First-principles data

* indium aluminum phosphide InAlP₂ in P4̄m2: PBEsol conduction-band effective mass 0.33 m₀
* Cd₂SSe₂TeZn₂ in P3m1, superlattice, 1/1 stacking: PBEsol conduction-band effective mass 0.08 m₀
* lithium tetrathiophosphate (Li₃PS₄) in I4̄2m: PBE conduction-band effective mass 1.14 m₀
* zinc-blende aluminum monophosphide in F4̄3m: PBEsol+D3(BJ) conduction-band effective mass 0.32 m₀
* Hg₂PbS₂Te₂Zn in P3m1, superlattice, 1/1 stacking: PBE+D3 (remark: doubtful: the gap is so narrow that the bands may be inverted) conduction-band effective mass 0.07 m₀
* ScTaO4 in Cmmm: PBE (remark: doubtful) conduction-band effective mass 0.87 m₀
* GePdPtSiTi₂ in Pmm2, superlattice, 1/1 stacking: revTPSS conduction-band effective mass 1.17 m₀
* lanthanum silver oxide LaAgO₂ in R3̄m: PBE conduction-band effective mass 0.75 m₀